DFT results

- Sc3Au2Cu (space group P4/mmm), (110) surface, 11.7 Å film: PBEsol average DOS within approximately ±0.2 eV of the Fermi level 0.805 states/eV per atom
- rhombohedral Ta12Cr (space group R-3m, #166), (10-11) surface, 4.6 Å thick: r2SCAN+SOC average DOS within approximately ±0.2 eV of the Fermi level 1.295 states/eV per atom
- SrAg5In (space group I-4m2), (100) surface, 3.6 Å film: HSEsol (remark: doubtful) average DOS within approximately ±0.2 eV of the Fermi level 0.367 states/eV per atom
- trigonal Pt2Pd7 (space group P-31m, #162), (11-20) surface, 9.5 Å thick: r2SCAN+D3(BJ) average DOS within approximately ±0.2 eV of the Fermi level 1.830 states/eV per atom